Computed values

At the RPBE//r2SCAN+rVV10 level, the reaction Si-H* + Al2Me6 → Si-Al2Me5* + CH4 (ligand exchange on a hydrogen-ended surface) on 2×1-reconstructed Si(100) surface with each dimer atom capped by a single hydrogen atom (1.18 nm² surface cell) (remark: not checked against measurements) shows an adsorption energy prior to reaction (negative values indicate binding) of 0.39 eV, a reaction energy from separated reactants to separated products of -0.14 eV, an energy of reaction with all products still adsorbed, relative to the isolated reactants of 0.04 eV and a desorption energy of the gas-phase product of -0.17 eV.